{"formula": "CdSnSbP", "sg": "Cc", "case": "(110) surface", "xc": "r2SCAN+rVV10", "CBM depth below vacuum (semi-local functional) [eV]": 3.97, "IE (semilocal DFT) [eV]": 4.45}
{"formula": "(130) ZrTi4N6 surface", "sg": "Cmcm, no. 63", "xc": "DFT (r2SCAN)", "vacuum work function [eV]": 3.1}
{"formula": "SrZr(BO3)2", "sg": "R-3, no. 148", "xc": "an optimally tuned hybrid with spin-orbit coupling", "computed bandgap energy [eV]": 8.0}
{"formula": "Zr4MnBi2", "sg": "I4/mcm", "xc": "DFT (r2SCAN)", "bulk modulus K [GPa]": 77}